DFT results

When Hf2ZrSeS5 [Cm] is calculated with PBEsol, the longitudinal sound velocity vl (polycrystalline) is 4.006 km/s, the transverse sound velocity vt of the polycrystalline aggregate is 2.393 km/s and the Debye temperature from elastic constants is 279.7 K.

We ran r²SCAN on Ti2RuAl [Immm] and found that its bulk resistivity at room temperature is 35 micro-ohm cm.

We ran mBEEF on RuO2 [P42/mnm] (-2.25% biaxial strain in the (001) plane, other dimensions held) and found that its density of states within about 0.2 eV of the Fermi energy is 0.449 states/eV per atom, its strain energy is 20.42 meV/atom and its mean biaxial stress (tension positive) is -14.46 GPa.

When ordered RbMgAs0.5Sb0.5 [P4mm] is calculated with PBEsol (remark: doubtful), the εs is 12.

We ran r2SCAN+rVV10 on ScRh2Ag [P4/mmm] and found that its ΔEf is -0.5 eV/atom.

We ran HSE06 on LaZnAl [P4/nmm] and found that its calculated band gap is 0.0 eV.

We ran PBEsol on ordered CsPbCl2.5Br0.5 [Amm2] and found that its ε∞ (isotropic average) is 4.024 and its direction-averaged n(0) is 2.006.

When YAg2Al [P63/mmc] (at the lattice parameters of YPd2Al) is calculated with PBEsol, the density of states within about 0.2 eV of the Fermi energy is 0.568 states/eV per atom.